At the r2SCAN+rVV10 level, ZrO2 (Pca2₁) ((101) film at -2% biaxial strain) shows an average effective coordination number of Zr of 6.8, a mean bond distance of Zr to its bonded neighbours of 2.133 Å, an average effective coordination number of O of 3.4 and a mean bond distance of O to its bonded neighbours of 2.131 Å.